Simulation summary

We ran hybrid DFT (HSE06) on the Ac1 Cs1 S2(11-20) surface (R-3m, No. 166) (11.1 Å film) and found that its calculated E_gap is 3.04 eV.